When C on Si's site next to Zn on Si's site in diamond cubic Si (space group Fd-3m) (charge -1, spin 1/2, about Cs symmetry, nucleus: Si with 4 Si at 2.36 to 2.38 Å, 2.37 Å from the atom with the most spin, mean of 2 alike) is calculated with HSE06 (remark: the isotropic part lacks core polarization), the ²⁹Si A-tensor principal component of least magnitude is -13.5 MHz, the ²⁹Si A-tensor principal component of second-largest magnitude is -14.9 MHz and the largest-magnitude principal value of the ²⁹Si hyperfine tensor is -32.1 MHz.
When the F-Al pair (FO–AlSi) in α-quartz silica (charge +1, spin 1/2, about C1 symmetry, nucleus: Si with 4 O at 1.59 to 1.65 Å, 1.65 Å from the atom with the most spin) is calculated with HSE06 (remark: HSE06, which gave the structure, may spread the hole too far; the isotropic part lacks core polarization), the ²⁹Si A-tensor principal component of least magnitude is 20.1 MHz, the ²⁹Si A-tensor principal component of second-largest magnitude is 21.1 MHz and the largest-magnitude principal value of the ²⁹Si hyperfine tensor is 22.0 MHz.
We ran HSE06 on C on N's site next to a vacancy of N in beta-Si3N4 (space group P63/m) (charge -1, spin 1/2, on the N site with 3 Si at a mean 1.73 Å and the N site with 3 Si at a mean 1.74 Å, about Cs symmetry, nucleus: Si with 3 N at 1.75 to 1.77 Å, with the most spin) (remark: the isotropic part lacks core polarization) and found that its ²⁹Si A-tensor principal component of least magnitude is -817 MHz, its ²⁹Si A-tensor principal component of second-largest magnitude is -819 MHz and its largest-magnitude principal value of the ²⁹Si hyperfine tensor is -959 MHz.
When Al replacing Si (AlSi) in disilicon dinitride oxide (space group No. 36) (charge +1, spin 1, about C1 symmetry, nucleus: Si with 1 O at 1.61 Å and 3 N at 1.70 to 1.76 Å, 1.76 Å from the atom with the most spin) is calculated with HSE06 (remark: the isotropic part lacks core polarization), the ²⁹Si A-tensor principal component of least magnitude is 12.2 MHz, the ²⁹Si A-tensor principal component of second-largest magnitude is 12.8 MHz and the largest-magnitude principal value of the ²⁹Si hyperfine tensor is 13.1 MHz.
We ran HSE06 on Ga replacing Si (GaSi) in 4H-silicon carbide (4H polytype, charge 0, spin 1/2, on the hexagonal site of Si, about C1 symmetry, nucleus: Si with 4 C at 1.87 to 1.90 Å, 4.86 Å from the atom with the most spin) (remark: rough, as it's sensitive to the k-mesh; the isotropic part lacks core polarization) and found that its ²⁹Si A-tensor principal component of least magnitude is 10.6 MHz, its ²⁹Si A-tensor principal component of second-largest magnitude is 19.1 MHz and its largest-magnitude principal value of the ²⁹Si hyperfine tensor is 19.8 MHz.
When the vacancy-B pair (VSi–BGe) in zinc-blende Si0.5Ge0.5 (an ordered alloy, charge 0, spin 1/2, about Cs symmetry, nucleus: Si with 4 Ge at 2.40 to 2.41 Å, 6.06 Å from the atom with the most spin) is calculated with HSE06 (remark: the isotropic part lacks core polarization), the ²⁹Si A-tensor principal component of least magnitude is -10.3 MHz, the ²⁹Si A-tensor principal component of second-largest magnitude is -10.9 MHz and the largest-magnitude principal value of the ²⁹Si hyperfine tensor is -16.0 MHz.